{"compound": "tetragonal barium manganese tungstate (Ba₂MnWO₆)", "space_group": "I4/mmm", "method": "HISS", "remark": "not the ground state; doubtful", "calculated largest Eg near the Fermi energy [eV]": 2.962}
{"compound": "orthorhombic SrMgH₄", "space_group": "Cmc2₁", "system": "Sc on the Sr site, 1 in 8", "method": "GGA-PBEsol", "calculated largest Eg near the Fermi energy [eV]": 2.074, "calculated ε(lowest unoccupied) − ε(highest occupied) [eV]": 0.136}
{"compound": "triclinic BaAg₂SnSe₃Te", "space_group": "P1", "method": "DFT-LDA", "calculated largest Eg near the Fermi energy [eV]": 0.282, "calculated ε(lowest unoccupied) − ε(highest occupied) [eV]": 0.148}
{"compound": "trigonal KNaTiF₆", "space_group": "P312", "method": "GW (G0W0 from r²SCAN)", "calculated largest Eg near the Fermi energy [eV]": 9.907, "calculated ε(lowest unoccupied) − ε(highest occupied) [eV]": 9.907}
{"compound": "Ag2AlBS4", "space_group": "I-4", "system": "In substituting for B, 1 in 5", "method": "HSE", "calculated largest Eg near the Fermi energy [eV]": 2.984, "calculated ε(lowest unoccupied) − ε(highest occupied) [eV]": 2.984}
{"compound": "orthorhombic HfTi₂SiO₈", "space_group": "Cmm2", "method": "HISS", "calculated largest Eg near the Fermi energy [eV]": 4.191, "calculated ε(lowest unoccupied) − ε(highest occupied) [eV]": 4.191}
{"compound": "Rb2Li2ThO4", "space_group": "C2/m", "system": "S substituting for O (4-fold site), 1 in 16", "method": "SOGGA", "calculated largest Eg near the Fermi energy [eV]": 3.398, "calculated ε(lowest unoccupied) − ε(highest occupied) [eV]": 3.398}
{"compound": "trigonal BaCa₂MgSi₂O₈", "space_group": "P3̄", "system": "Fe on the Si site, 1 in 6", "method": "r²SCAN", "remark": "doubtful: the run may have ended in a false, metastable or unconverged electronic or spin state", "calculated largest Eg near the Fermi energy [eV]": 1.892, "calculated ε(lowest unoccupied) − ε(highest occupied) [eV]": 0.000}
{"compound": "triclinic K₂B₂Se₇", "space_group": "P1̄", "system": "neutral Se on the B site, 44-atom cell", "method": "ωB97X", "remark": "doubtful", "calculated largest Eg near the Fermi energy [eV]": 5.077}
{"compound": "tetragonal Ba₂AuInO₄", "space_group": "P4/mmm", "method": "HISS", "calculated largest Eg near the Fermi energy [eV]": 3.174, "calculated ε(lowest unoccupied) − ε(highest occupied) [eV]": 3.174}
{"compound": "orthorhombic InGa₄Te₇", "space_group": "Pmn2₁", "method": "WC", "calculated largest Eg near the Fermi energy [eV]": 0.947, "calculated ε(lowest unoccupied) − ε(highest occupied) [eV]": 0.000}
{"compound": "orthorhombic PbCd₃SSe₃", "space_group": "Pmm2", "system": "Sn on the Pb site, 1 in 4", "method": "GGA-PBEsol", "calculated largest Eg near the Fermi energy [eV]": 0.708, "calculated ε(lowest unoccupied) − ε(highest occupied) [eV]": 0.708}
{"compound": "MgAg2GeS4", "space_group": "Pmn21", "system": "Pb substituting for Ag, 25% Pb", "method": "TASK", "calculated largest Eg near the Fermi energy [eV]": 1.285, "calculated ε(lowest unoccupied) − ε(highest occupied) [eV]": 0.000}
{"compound": "Zr4S7Se", "space_group": "P3m1", "method": "DFT-LDA", "calculated largest Eg near the Fermi energy [eV]": 0.404, "calculated ε(lowest unoccupied) − ε(highest occupied) [eV]": 0.404}
{"compound": "monoclinic Rb₂CdZn₂O₄", "space_group": "C2/m", "system": "neutral H interstitial defect, 36-atom cell", "method": "HSE", "calculated largest Eg near the Fermi energy [eV]": 2.472, "calculated ε(lowest unoccupied) − ε(highest occupied) [eV]": 0.000}
{"compound": "2H-ScCuO₂", "space_group": "P6₃/mmc", "system": "Y on the Sc site, 1 in 8", "method": "GW (G0W0 from HSE06)", "calculated largest Eg near the Fermi energy [eV]": 3.816, "calculated ε(lowest unoccupied) − ε(highest occupied) [eV]": 3.816, "experiment": "undoped ScCuO2 (phase not stated): optical gap = 3.3 eV"}
{"compound": "triclinic CuInBrI₃", "space_group": "P1", "system": "Cl on the I site (site 3 of 3), 1 in 15", "method": "DD-RSH-CAM", "calculated largest Eg near the Fermi energy [eV]": 4.246, "calculated ε(lowest unoccupied) − ε(highest occupied) [eV]": 4.246}
{"compound": "orthorhombic silicon diselenide", "space_group": "Ibam", "method": "HSE06+D3(BJ)", "calculated largest Eg near the Fermi energy [eV]": 2.678, "calculated ε(lowest unoccupied) − ε(highest occupied) [eV]": 2.678, "experiment": "SiSe2 (phase not stated): band gap = 2.4 eV"}
{"compound": "orthorhombic FrY₂F₇", "space_group": "Cmmm", "method": "HSE", "calculated largest Eg near the Fermi energy [eV]": 8.474, "calculated ε(lowest unoccupied) − ε(highest occupied) [eV]": 8.474}
{"compound": "In5GaAlP7", "space_group": "R3m", "system": "neutral P vacancy (site 7 of 7), 42-atom cell", "method": "SCAN0", "remark": "doubtful", "calculated largest Eg near the Fermi energy [eV]": 0.511, "total magnetic moment per cell [Bohr magnetons]": 1}
{"compound": "monoclinic SrVSi₂O₇", "space_group": "P2₁/m", "system": "Al on the vanadium site, 1 in 4", "method": "HSE", "remark": "doubtful", "calculated largest Eg near the Fermi energy [eV]": 1.141}
{"compound": "tetragonal ordered Ga₀.₆₂₅Al₀.₃₇₅As", "space_group": "P4̄m2", "system": "Te on the As site (next to 1 Al and 3 Ga), 1 in 32", "method": "HSE", "remark": "doubtful: the k-mesh, or the interpolation on it, may be too coarse", "calculated largest Eg near the Fermi energy [eV]": 1.679}
{"compound": "Ba2TlNbO6", "space_group": "I4/m", "system": "Hg substituting for Tl, 1 in 4", "method": "HSE", "remark": "doubtful: a missing or small moment may come from starting with too little spin, or none", "calculated largest Eg near the Fermi energy [eV]": 2.457, "calculated ε(lowest unoccupied) − ε(highest occupied) [eV]": 0.000}
{"compound": "karrooite (magnesium dititanate)", "space_group": "Cmcm", "system": "Ir on the Mg site, 1 in 6", "method": "HSE", "remark": "doubtful", "calculated largest Eg near the Fermi energy [eV]": 1.992, "total magnetic moment per cell [Bohr magnetons]": 0.000, "largest local spin magnetic moment μ_spin [Bohr magnetons]": 0.000, "experiment": "undoped MgTi2O5 (Cmcm): band gap = 3.6 eV (298 K)"}